optB88-vdW//r²SCAN+rVV10 gives the reaction RuO4 → RuO4* (between the inhibitors) at a full inhibitor layer of butanoic acid (bound by nPrCOOH → C4H7O2* + ½ H2; 6.3 per nm²), less one molecule per cell, on bare Ru(0001) surface (1.57 nm² cell) (remark: not checked against measurements; its electronic state is in doubt; the inhibitors move aside, over an unknown barrier) a reaction energy (from the separated reactants to the adsorbed products) of -4.08 eV.